Calculated properties

TiMoSe2Te2 [P-6m2, #187] by EV93 → density of states within about 0.2 eV of the Fermi level 0.375 states/eV per atom